PET-OMat-S (machine-learned potential) predicts that Pb5Se2S2Te (Immm) (remark: without LO-TO splitting) has an ω_max(Γ) of 195 cm-1.
DFT (PBEsol) gives Sc4Ir3 (R-3m) (+1% uniaxial strain along [11-20], other dimensions held) a density of states within about 0.2 eV of the Fermi energy of 0.583 states/eV per atom, a strain energy E_s of 1.229 meV atom⁻¹ and a σ (uniaxial, tension positive) of 2.081 GPa.
PBEsol+SOC gives URhGa5 (P4/mmm) a density of states within about 0.2 eV of the Fermi energy of 0.792 states/eV per atom.
rMS-RPBEl gives TiAlB4 (P6/mmm) (-1.5% biaxial strain in the (11-20) plane) a density of states within about 0.4 eV of the Fermi energy of 0.192 states/eV per atom.
r2SCAN meta-GGA predicts that BaSrSbBr (R3m) has an average volume per atom of 40 Å³ per atom.
DD-r2SCANH gives Cd4MgHgSe4Te2 (Pmm2) (at 3 GPa) a computed smallest direct gap of 1.579 eV.
DFT (PBEsol) gives FePtAl2 (P4/mmm) a Debye characteristic temperature from elastic data of 437.1 K.
DFT-LDA predicts that TiWMoCo (Imm2) (on the lattice of TiNbMoCo) has a computed electronic band gap of 0.0 eV.
HISS predicts that VMnAl2 (P4/mmm) has a computed electronic band gap of 0.0 eV.
DSH gives C4H10N4Se2 (P21/c) a computed smallest direct gap of 4.952 eV.
DFT (PBEsol) gives rock-salt MgTe (-0.5% uniaxial strain along [001]) an onset energy of strong light absorption (abs. coeff. 10/μm) of 2.467 eV, a R at 589 nm of 33.21 %, a refractive index at 589 nm of 3.720, an Im(ñ) at 589 nm of 0.005, a refractive index at 193 nm of 1.150 and an Im(ñ) at 193 nm of 2.720.
DFT (PBEsol) gives WNi7 (Fm-3m) a density of states within about 0.2 eV of the Fermi energy of 1.106 states/eV per atom, a spin polarization ratio near the Fermi energy of -18.91 % and a largest single-site spin moment (m_max) of 0.386 μ_B.